Simulation summary

| Formula | System | Functional | Remark | Result |
|---|---|---|---|---|
| gas-phase reaction Ru(C2H4)(CO)4 → Ru(CO)4 + C2H4 | - | r²SCAN-D4//PBE0-D3(BJ) | this method missed its lab check | BDE_298 129.6 kJ/mol |
| gas-phase reaction GaCl2(NH2) → GaCl(NH2) + Cl | - | r²SCAN-D4//PBE0-D3(BJ) | not checked against measurements | BDE_298 417.0 kJ/mol |
| the gas-phase reaction GeMe3(NHiPr) → GeMe3 + NHiPr | - | ωB97M-V//PBE0-D3(BJ) | not checked against measurements | BDE_298 343.5 kJ/mol; G(products) − G(reactants) at 298 K and 1 bar 287 kJ/mol; G(products) − G(reactants) at 500 K and 1 bar 247 kJ/mol; G(products) − G(reactants) at 700 K and 1 bar 208 kJ/mol |
| gas-phase reaction NbF5 → NbF4 + F | - | ωB97M(2)//PBE0-D3(BJ) | not checked against measurements | BDE_298 515.5 kJ/mol |
| gas-phase reaction W(NtBu)2(OEt)2 → W(NtBu)2(OEt) + OEt | - | ωB97M(2)//PBE0-D3(BJ) | not checked against measurements | BDE_298 429.5 kJ/mol |
| gas-phase reaction PH2(NCO) → PH2 + NCO | - | PBE0-D3(BJ) | not checked against measurements | BDE_298 347.9 kJ/mol; reaction entropy ΔS_r (298 K, 1 bar) 148 J/(mol K) |
| the gas-phase reaction Al(NMe2)(OiPr)2 → Al(NMe2)(OiPr) + OiPr | - | CCSD(T)//PBE0-D3(BJ) | not checked against measurements | BDE_298 490.9 kJ/mol |
| gas-phase reaction Mg(NEtMe)2 → Mg(NEtMe) + NEtMe | - | r²SCAN-D4//PBE0-D3(BJ) | not checked against measurements | BDE_298 263.7 kJ/mol |
| gas-phase reaction MoEt6 → MoEt5 + Et | - | ωB97M(2)//PBE0-D3(BJ) | - | BDE_298 103.1 kJ/mol |
| gas-phase reaction SnMe3(nPr) → SnMe3 + nPr | - | ωB97M-V//PBE0-D3(BJ) | - | BDE_298 277.7 kJ/mol; G(products) − G(reactants) at 298 K and 1 bar 223 kJ/mol; G(products) − G(reactants) at 500 K and 1 bar 184 kJ/mol; G(products) − G(reactants) at 700 K and 1 bar 145 kJ/mol |
| gas-phase reaction Si(SiCl3)(OMe)3 → Si(OMe)3 + SiCl3 | - | r²SCAN-D4//PBE0-D3(BJ) | - | BDE_298 315.1 kJ/mol |
| gas-phase reaction Sr(NEtMe)2 → Sr(NEtMe) + NEtMe | - | ωB97M-V//PBE0-D3(BJ) | not checked against measurements | BDE_298 262.4 kJ/mol; G(products) − G(reactants) at 298 K and 1 bar 205 kJ/mol; G(products) − G(reactants) at 500 K and 1 bar 165 kJ/mol; G(products) − G(reactants) at 700 K and 1 bar 125 kJ/mol |
| gas-phase reaction Si(OMe)3(OiPr) → Si(OMe)3 + OiPr | - | r²SCAN-D4//PBE0-D3(BJ) | not checked against measurements | BDE_298 491.2 kJ/mol |
| gas-phase reaction Ge(OH)3 → Ge(OH)2 + OH | - | ωB97M-V//PBE0-D3(BJ) | not checked against measurements | BDE_298 195.0 kJ/mol; G(products) − G(reactants) at 298 K and 1 bar 157 kJ/mol; G(products) − G(reactants) at 500 K and 1 bar 131 kJ/mol; G(products) − G(reactants) at 700 K and 1 bar 105 kJ/mol |
| gas-phase reaction InMe3(OMe2) → InMe3 + Me2O | - | ωB97M-V//PBE0-D3(BJ) | this method missed its lab check | BDE_298 52.1 kJ/mol; G(products) − G(reactants) at 298 K and 1 bar 8 kJ/mol; G(products) − G(reactants) at 500 K and 1 bar -23 kJ/mol; G(products) − G(reactants) at 700 K and 1 bar -53 kJ/mol |
| gas-phase reaction Zr(NMe2)3(hfac) → Zr(NMe2)3 + hfac | hfac: hexafluoroacetylacetonato | ωB97M(2)//PBE0-D3(BJ) | not checked against measurements | BDE_298 537.6 kJ/mol |